Computed values

crystal & system & theory & remark & interatomic distance from N averaged over its first nearest neighbors (1NN) [Å] & shortest nearest-neighbour bond length at the nitrogen atom [Å] & longest bond distance from N to its first coordination shell [Å] & N offset from the regular lattice position [Å] & magnetic moment per dopant atom [μ_B] & mean nearest-neighbour distance at the substitution site in the pristine host [Å] \\
\hline
SiGe:N (F-43m, N_N = 2.2×10²⁰ cm⁻³, 0.926% of Ge sites) & ordered alloy, neutral dopants in a periodic supercell, undoped r2SCAN lattice parameters, 3m site symmetry & r²SCAN & not checked against measurements & 2.177 & 1.843 & 3.180 & 0.63 & 1 & 2.402 \\